Crystal & Symmetry & System & Method & Remark & Result \\
\hline
CuAgGa$_{2}$Se$_{4}$ & I$\bar{4}$ & - & PET-MAD-S 1.6+D3(BJ) (machine-learned potential) & - & Voigt–Reuss–Hill shear modulus 21.01 GPa; E$_{VRH}$ 56.63 GPa; mixing energy relative to CuGaSe$_{2}$ and AgGaSe$_{2}$ in the I$\bar{4}$2d structure 9.286 meV atom⁻¹; ν (Hill average) 0.348; v$_{L}$ (polycrystal) 3.983 km s⁻¹; v$_{t}$ (polycrystal) 1.925 km s⁻¹ \\
Ti$_{6}$In$_{6}$P$_{2}$N & C2/m & - & PET-OMAD-S (machine-learned potential) & - & compression modulus 89 GPa \\
Ti$_{4}$AuIn$_{3}$ & P4/mmm & (110) slab, film 6.2 angstroms in thickness & HISS & - & theoretical bandgap 0.00 eV \\
Nb$_{4}$W$_{5}$Mo & P4/mmm & (101) slab, film 12.5 angstroms in thickness & optPBE-vdW & doubtful: it includes the strain energy of another functional's geometry & surface formation energy 3.46 J/m^2 \\